compound	symmetry	system	method	remark	ionization energy [eV]
tetragonal Ga3CuAs2Te2	P-4m2	(114) facet, Ga3CuAs2Te2 termination above Ga3CuAs2Te2, from the bulk band edges	hybrid DFT (HSE06)	-	5.0
monoclinic Zr3PbO7	P21/m	(001) facet, O termination above O and Zr, from the bulk band edges	DFT (r2SCAN)	-	5.6
orthorhombic LaSiAs3	Pna21	(010) facet, As termination above Si2As, from the bulk band edges	DFT (r2SCAN)	-	5.3
tetragonal Hf4Ba5S13	I4/mmm	(102) facet, BaS termination above HfS2, from the bulk band edges	r²SCAN+rVV10	-	4.9
cubic Ga4AsP3	P-43m	(100) facet, a half layer of Ga termination above 2 P, from the bulk band edges	hybrid DFT (HSE06)	-	5.2
triclinic V3MgY4O12	P-1	(001) facet, 1.5 O (out of 2 O) termination above MgV, from the bulk band edges	hybrid DFT (HSE06)	-	4.9
hexagonal HoHSe	P-6m2	(0001) facet, a half layer of Se termination above HoH, from the bulk band edges	hybrid DFT (HSE06)	4f levels left out	6.5
orthorhombic Sn2CaBaO6	Pmn21	(100) facet, O termination above O and 2 Sn, from the bulk band edges	DFT (r2SCAN)	-	6.3
orthorhombic Ba2GeS4	Pnma	(001) facet, Ba termination above 2 S, from the bulk band edges	hybrid DFT (HSE06)	-	5.2
Sr4As2O	I4/mmm	(103) surface, ending in half a plane of Sr over As, from the bulk band edges	hybrid DFT (HSE06)	-	2.2
triclinic ReLiO4	P-1	(010) facet, O termination above LiReO (out of Li2ReO2), a half layer of O and LiO4, from the bulk band edges	DFT (r2SCAN)	-	8.4
cubic AlGa3Sb4	P-43m	(210) facet, a half layer of Sb termination above GaAl, from the bulk band edges	hybrid DFT (HSE06)	-	4.7
orthorhombic SnSrBa	Pnma	(100) facet, Ba termination above Sr, from the bulk band edges	DFT (r2SCAN)	-	2.0
monoclinic SnBa2Te2S2	P21/m	(10-1) facet, Ba termination above Te, from the bulk band edges	hybrid DFT (HSE06)	-	4.5
Bi3NbO7	P-1	(010) surface, ending in Bi over Bi and O, from the bulk band edges	DFT (r2SCAN)	-	4.2
hexagonal GeSb4Te7	P-3m1	(0001) surface, ending in Te over Sb, Te and Sb, from the bulk band edges	hybrid DFT (HSE06)	-	4.7